| formula | space group | theory | phonon energy ħω below which 50% of the resistivity ρ(77 K) arises [meV] |
|---|---|---|---|
| Rh₃La₂Si₅ | Ibam | r2SCAN meta-GGA | 11 |
| Ti₇HfN₈ | Fm3̄m | r2SCAN meta-GGA | 22 |
| L12 Pd₃Sc | - | r2SCAN meta-GGA | 13 |
| Ta₅Ge₃ | I4/mcm | r2SCAN meta-GGA | 13 |
| Al₄IrY₂Ge₂ | I4/mmm | PBEsol+SOC | 16 |
| Sr2IrPt3Al4 | P-4m2 | r2SCAN meta-GGA | 9.5 |
| Ru₂PrGe₂ | I4/mmm | r2SCAN meta-GGA | 12 |
| SnZn₂Rh₃ | P3̄m1 | r2SCAN meta-GGA | 14 |
| Mo₃W | Fm3̄m | r2SCAN meta-GGA | 22 |
| Ti₈ON₄ | P4̄m2 | r2SCAN meta-GGA | 16 |
| mitrofanovite Pt3Te4 | R-3m | PBEsol+SOC | 9.6 |
| LaSn2 | Cmmm | PBEsol+SOC | 8.3 |
| ScTeS | Cmcm | PBEsol+SOC | 9.9 |
| SnHgCa | P6₃mc | r2SCAN meta-GGA | 6.6 |
| Rh₁₄Sr₅B₁₀ | Fmmm | DFT (PBEsol) | 17 |
| YZr4N4 | I4/m | r2SCAN meta-GGA | 22 |
| Hf2GaN | P63/mmc | PBEsol+SOC | 12 |
| PdSrGeN | P4/nmm | r2SCAN meta-GGA | 15 |
| Zn₂Au₂Pd | R3̄m | r2SCAN meta-GGA | 4.7 |
| LuAgSn | P-62m | r2SCAN meta-GGA | 9.0 |
| Zr₄Sb₂AsP | P3̄m1 | r2SCAN meta-GGA | 17 |
| Zr2Ni21B6 | Fm-3m | r2SCAN meta-GGA | 19 |
| Pt₂PdCa₂ | Immm | PBEsol+SOC | 10 |
| Tm2Pd2Pb | P4/mbm | r2SCAN meta-GGA | 8.2 |